DD-RSH-CAM run on trigonal Te (#152), Cu at an interstitial site finished: shortest Cu–Te bond length, q = +1 = 2.64 Å
r2SCAN+rVV10 run on α-As2Te3 (C2/m), Cu on As's site, on the 4i site with 6 Te neighbours at a mean 2.87 Å (remark: this charge state isn't settled) finished: shortest Cu–Te bond length, q = +2 = 2.53 Å, displacement of Cu from the lattice site in charge state +2 = 0.19 Å, shortest Cu–Te bond length, q = -2 = 2.49 Å, displacement of Cu from the lattice site in charge state -2 = 0.70 Å